Simulation summary

tetragonal CaO2(001) grown on tetragonal BaTiO3(100)
functional: r2SCAN+rVV10 with HSE06 band edges
ΔEv (film relative to the substrate): 0.201 eV
ΔEc (film relative to the substrate): 2.03 eV

hexagonal MoSe2(0001) grown on rock-salt LiI(100)
functional: r2SCAN+rVV10 with HSE06 band edges
ΔEv (film relative to the substrate): 0.827 eV
ΔEc (film relative to the substrate): -2.74 eV

I4/mmm Cs2HgO2(001) on I41/a BaAu2O4(112)
functional: r2SCAN+rVV10 with HSE06 band edges
ΔEv (film relative to the substrate): 0.0762 eV
ΔEc (film relative to the substrate): 0.479 eV

marcasite-type OsSb2(110) grown on rhombohedral LaAlO3(10-14)
functional: r2SCAN+rVV10 with HSE06 band edges
ΔEv (film relative to the substrate): 2.79 eV
ΔEc (film relative to the substrate): -1.57 eV

Cmce BaSiN2(010) on Immm Rb2PtS2(001)
functional: r2SCAN+rVV10 with HSE06 band edges
ΔEv (film relative to the substrate): 1.19 eV
ΔEc (film relative to the substrate): 2.92 eV

P63/mmc Al5C3N(0001) on Pm-3m SrTiO3(100)
functional: r2SCAN+rVV10 with HSE06 band edges
ΔEv (film relative to the substrate): 2.45 eV
ΔEc (film relative to the substrate): 1.42 eV

monoclinic SrSiO3(10-1) grown on β-Zr2N2S(0001), lattice match 2
functional: r2SCAN+rVV10 with HSE06 band edges
ΔEv (film relative to the substrate): -3.10 eV
ΔEc (film relative to the substrate): 1.92 eV

pyrochlore Gd2Ti2O7(100) grown on cubic Lu2O3(100)
functional: r2SCAN+rVV10 with HSE06 band edges
remark: 4f levels left out
ΔEv (film relative to the substrate): 0.477 eV
ΔEc (film relative to the substrate): -0.748 eV

spinel ZnRh2O4(100) grown on half-Heusler TaRuSb(100)
functional: r2SCAN+rVV10 with HSE06 band edges
ΔEv (film relative to the substrate): -0.946 eV
ΔEc (film relative to the substrate): 0.741 eV

α-Mg3Sb2(0001) grown on trigonal CaI2(0001)
functional: r2SCAN+rVV10 with HSE06 band edges
ΔEv (film relative to the substrate): 4.12 eV
ΔEc (film relative to the substrate): 0.354 eV

trigonal SrZn2As2(0001) grown on cubic GaAs(111)B, lattice match 2
functional: r2SCAN+rVV10 with HSE06 band edges
ΔEv (film relative to the substrate): 0.658 eV
ΔEc (film relative to the substrate): 0.440 eV

monoclinic ZnWO4(110) grown on tetragonal Ca2ZnN2(001)
functional: r2SCAN+rVV10 with HSE06 band edges
ΔEv (film relative to the substrate): -3.78 eV
ΔEc (film relative to the substrate): -1.03 eV

hexagonal WSe2(0001) grown on tetragonal FeGa3(111)
functional: r2SCAN+rVV10 with HSE06 band edges
ΔEv (film relative to the substrate): -0.533 eV
ΔEc (film relative to the substrate): -0.0380 eV

orthorhombic InPO4(011) grown on tetragonal Sr4P2O(001)
functional: r2SCAN+rVV10 with HSE06 band edges
ΔEv (film relative to the substrate): -3.12 eV
ΔEc (film relative to the substrate): -0.499 eV

rhombohedral Ca2PI(10-14) grown on cubic SrTiO3(100)
functional: r2SCAN+rVV10 with HSE06 band edges
ΔEv (film relative to the substrate): 2.54 eV
ΔEc (film relative to the substrate): 1.53 eV

monoclinic LaTaO4(001) grown on tetragonal NiF2(100)
functional: r2SCAN+rVV10 with HSE06 band edges
ΔEv (film relative to the substrate): -0.561 eV
ΔEc (film relative to the substrate): -1.55 eV

monoclinic InTaO4(010) grown on tetragonal BaMoO4(101)
functional: r2SCAN+rVV10 with HSE06 band edges
ΔEv (film relative to the substrate): 0.0705 eV
ΔEc (film relative to the substrate): -0.0953 eV

orthorhombic Sr3Sn2O7(100) grown on cubic ZnSe(100)
functional: r2SCAN+rVV10 with HSE06 band edges
ΔEv (film relative to the substrate): -1.84 eV
ΔEc (film relative to the substrate): -0.0510 eV

cubic NaCl(100) grown on cubic AlAs(100)
functional: r2SCAN+rVV10 with HSE06 band edges
ΔEv (film relative to the substrate): -4.18 eV
ΔEc (film relative to the substrate): 0.523 eV

pyroxene-type BiGaO3(100) grown on rhombohedral Al2O3(01-12)
functional: r2SCAN+rVV10 with HSE06 band edges
ΔEv (film relative to the substrate): 0.413 eV
ΔEc (film relative to the substrate): -4.84 eV

monoclinic Ga2Se3(010) grown on cubic ScNiSb(110), lattice match 2
functional: r2SCAN+rVV10 with HSE06 band edges
ΔEv (film relative to the substrate): -1.02 eV
ΔEc (film relative to the substrate): 0.679 eV

orthorhombic Sb2Se3(100) grown on cubic Ar(100)
functional: r2SCAN+rVV10 with HSE06 band edges
ΔEv (film relative to the substrate): 5.58 eV
ΔEc (film relative to the substrate): -3.49 eV

rhombohedral NaErS2(10-14) grown on cubic InP(110)
functional: r2SCAN+rVV10 with HSE06 band edges
remark: 4f levels left out
ΔEv (film relative to the substrate): -1.22 eV
ΔEc (film relative to the substrate): 0.532 eV

orthorhombic BaH2(100) grown on cubic ZnS(110)
functional: r2SCAN+rVV10 with HSE06 band edges
ΔEv (film relative to the substrate): -0.568 eV
ΔEc (film relative to the substrate): -0.0882 eV